First-principles data

Compound & Symmetry & Method & Mean distance d$_{avg}$ of the 6 nearest atoms from the Os site [Å] \\
\hline
CuAg$_2$OsO$_4$ & P2/m, No. 10 & r2SCAN meta-GGA & 2.000 \\